Q: What does GGA-PBEsol give for monoclinic AuNa₃H₄O₄ (Cm, monoclinic)?
A: The cell volume per atom is 10.3 Å^3/atom.

Task: estimate the r²SCAN result for rock-salt CsF (+1% biaxial strain parallel to (001)).
Answer: ΔE vs. the undeformed cell 0.576 meV/atom and ⟨σ∥⟩ (tension positive) 0.544 GPa